Simulation summary

zinc-blende GeSi (space group F-43m), Ir on Si's site, ordered model, charge +1, no free-carrier scattering, 1e20 defects/cm³ by PBEsol (partly with r2SCAN force constants) + T-matrix and Boltzmann transport (remark: the same calculation in r2SCAN missed its lab check on dopants that give free carriers; from a small supercell, whose images affect the defect strongly; the real, disordered material conducts heat much less well) -> mean phonon-defect scattering rate from the mass change alone (0.5 THz) 0.067 ns⁻¹, mean phonon-defect scattering rate from the mass change alone (1 THz) 1.6 ns⁻¹, mean phonon-defect scattering rate from the mass change alone (1.5 THz) 24 ns⁻¹, mean phonon-defect scattering rate from the mass change alone (2 THz) 190 ns⁻¹, mean phonon-defect scattering rate from the mass change alone (3 THz) 33 ns⁻¹, mean phonon-defect scattering rate from the mass change alone (4 THz) 34 ns⁻¹